| Compound | Space group | System | Theory | Remark | Result |
|---|---|---|---|---|---|
| Sr2Zn3Ga4Si | P-4m2 | -1.6% biaxial strain in the (001) plane | DFT-PBEsol | doubtful | electronic density of states near the Fermi level (within about 0.2 eV) 0.353 states/eV per atom; strain-induced change in total energy 3.355 meV atom⁻¹ |
| monoclinic Ba2HfZrSb4 | P2/m | - | SCAN+rVV10 | - | electronic density of states near the Fermi level (within about 0.2 eV) 0.189 states/eV per atom |
| ζ′-Au5Sn | - | biaxially strained by -3% in the (0001) plane | DFT-PBEsol | doubtful: the k-mesh, or the interpolation on it, may be too coarse | electronic density of states near the Fermi level (within about 0.2 eV) 0.273 states/eV per atom; strain-induced change in total energy 23.98 meV atom⁻¹ |
| hexagonal CoGe | P6/mmm | - | PBEsol+SOC | - | electronic density of states near the Fermi level (within about 0.2 eV) 0.465 states/eV per atom |
| hexagonal Co2Au2GaSb | P-6m2 | - | DFT-r2SCAN | - | electronic density of states near the Fermi level (within about 0.2 eV) 0.731 states/eV per atom |
| B2 CoGa | Pm-3m | +1.5% biaxial strain in the (111) plane, other dimensions held | DFT-PBEsol | - | electronic density of states near the Fermi level (within about 0.2 eV) 0.731 states/eV per atom; Fermi-surface average of vF 2.565 10⁵ m/s; strain-induced change in total energy 6.106 meV atom⁻¹; half-trace of the in-plane stress tensor (compression negative) 6.694 GPa |
| tetragonal CuO | P42/mmc | - | r2SCAN-L | - | electronic density of states near the Fermi level (within about 0.2 eV) 0.556 states/eV per atom; Fermi-surface average of vF 2.955 10⁵ m/s |
| monoclinic Ta2WMo6 | C2/m | under uniaxial strain of +1% in the [001] direction | DFT-PBEsol | - | electronic density of states near the Fermi level (within about 0.2 eV) 0.497 states/eV per atom; strain-induced change in total energy 1.537 meV atom⁻¹; uniaxial normal stress (compression negative) 3.126 GPa |
| rock salt YSe | - | - | DFT (LDA) | - | electronic density of states near the Fermi level (within about 0.2 eV) 0.519 states/eV per atom; Fermi-surface average of vF 8.133 10⁵ m/s; Hill shear modulus 37.75 GPa; VRH Young's modulus 99.83 GPa; elastic stiffness constant C11 239.8 GPa; elastic stiffness constant C12 20.47 GPa |
| tetragonal Ti3Au | P4/mmm | - | DFT-PBEsol | - | electronic density of states near the Fermi level (within about 0.2 eV) 1.015 states/eV per atom; Fermi-surface average of vF 1.995 10⁵ m/s |
| Y2GaAl4Si | Amm2 | +1.5% biaxial strain in the (001) plane | OFR2 | - | electronic density of states near the Fermi level (within about 0.2 eV) 0.243 states/eV per atom |
| HfZr | P-6m2 | +3% biaxial strain in the (0001) plane | WC | - | electronic density of states near the Fermi level (within about 0.2 eV) 0.964 states/eV per atom; Fermi-surface average of vF 3.110 10⁵ m/s |
| hcp Hf | - | - | BEEF-vdW | - | electronic density of states near the Fermi level (within about 0.2 eV) 0.791 states/eV per atom; Fermi-surface average of vF 4.012 10⁵ m/s; total energy with respect to the R-3m structure -33.33 meV atom⁻¹ |
| trigonal Sc3TiSn2N2 | P3m1 | under biaxial strain of +1.6% in the (0001) plane, other dimensions fixed | mBEEF | - | electronic density of states near the Fermi level (within about 0.2 eV) 0.409 states/eV per atom |
| monoclinic VSnNbS6 | Cm | - | rev-vdW-DF2 | - | electronic density of states near the Fermi level (within about 0.2 eV) 0.451 states/eV per atom; spin polarisation near the Fermi level 14.25 %; largest local magnetic moment (spin contribution) 0.752 μ_B |
| hexagonal Mn3Pb | P63/mmc | under an applied pressure of 2 GPa | DFT-PBEsol | - | electronic density of states near the Fermi level (within about 0.2 eV) 1.354 states/eV per atom; spin polarisation near the Fermi level 40.87 %; Hill shear modulus 61.83 GPa; VRH Young's modulus 162.3 GPa; elastic stiffness constant C11 208.7 GPa; elastic stiffness constant C12 98.99 GPa |